Calculated properties

| Crystal | Symmetry | System | Theory | Result |
|---|---|---|---|---|
| HfZrTa2Te8 | P-3m1 | - | SG4 | density of states within about 0.4 eV of the Fermi level 0.487 states/eV per atom |
| Co3GaAl2 | P4/mmm | Pb_Ga, 1/4 substitution | TASK | density of states within about 0.4 eV of the Fermi level 0.433 states/eV per atom; spin polarisation near the Fermi level 33.72 %; net spin moment of the cell 3.868 μB; largest spin moment on one atom 0.530 μB |
| Rh3Pt | Pm-3m | Au_Rh, 1/24 substitution | r2SCAN | density of states within about 0.4 eV of the Fermi level 1.471 states/eV per atom |
| Nb3Mo13 | Pm-3m | Re_Mo (site 3 of 4), 1/26 substitution | WC | density of states within about 0.4 eV of the Fermi level 0.522 states/eV per atom |